a-Al₂O₃ with a surface OH coverage of 7.2 per nm², reaction SiH4 → SiH3* + H*, 1.11 nm² of surface per supercell by HSE06-D3(BJ)//r2SCAN+rVV10 (remark: r2SCAN+rVV10 missed its lab check on barriers; one patch of a glass that a learned potential made; the slab has a lower form) => transition-state level, with the zero of energy at the separated reactants 0.45 eV
a-SiO₂ with a surface OH coverage of 4.1 per nm², reaction O-H* + HfCp(NMe2)3 → O-Hf(C5H5)(NMe2)2* + HNMe2 (HfCp(NMe2)3 = (cyclopentadienyl)tris(dimethylamido)hafnium) at a full inhibitor layer of butanoic acid (bound by nPrCOOH + OH* → C4H7O2* + H2O; 3.4 per nm²), 1.45 nm² of surface per supercell by optB88-vdW//r2SCAN+rVV10 (remark: not checked against measurements; from a constrained structure, not a true saddle; one patch of a glass that a learned potential made; the slab has a lower form) => transition-state level, with the zero of energy at the separated reactants -0.12 eV, ETS − EIS, with the adsorbed state as initial state (IS) 1.07 eV, ΔETS, inhibited minus uninhibited surface, each at its best site 1.78 eV
pristine Mo(110), reaction MoO2(acac)2 → C10H13MoO6* + H* (by C-H scission; MoO2(acac)2 = bis(acetylacetonato)dioxomolybdenum), 1.54 nm² of surface per supercell by r2SCAN+rVV10 (remark: this method missed its lab check on barriers; other bonds change too) => transition-state level, with the zero of energy at the separated reactants -6.53 eV, maximum barrier from a local minimum on the reaction path 0.21 eV
pristine Ru(0001), reaction Ru(EtCp)(dmpd) → C14H19Ru* + H* (by C-H scission; Ru(EtCp)(dmpd) = (2,4-dimethylpentadienyl)(ethylcyclopentadienyl)ruthenium) at a full inhibitor layer of pyridine (bound by pyridine → pyridine*; 2.5 per nm²), 1.57 nm² of surface per supercell by optB88-vdW//r2SCAN+rVV10 (remark: not checked against measurements) => transition-state level, with the zero of energy at the separated reactants 1.28 eV, ETS − EIS, with the adsorbed state as initial state (IS) 2.27 eV, ΔETS, inhibited minus uninhibited surface, each at its best site 2.33 eV, adsorbed-product state energy with respect to the isolated reactants 0.72 eV